Calculated properties

melt-quenched amorphous InGaZnO₄ (quench rate 3 K/ps), O atom (bonded to 1 Ga and 3 Zn; 3.35 Å from the defect) at an O vacancy (charge +2; the missing O was bonded to 2 In and 1 Zn; nearest metals In at 2.2 Å, Zn at 2.5 Å, Ga at 2.9 Å, In at 3.4 Å and Zn at 3.5 Å) by LAK on r²SCAN geometries (remark: such values missed their lab check; a learned potential made the glass) → electric quadrupole coupling constant C_Q of the O-17 nucleus 2.82 MHz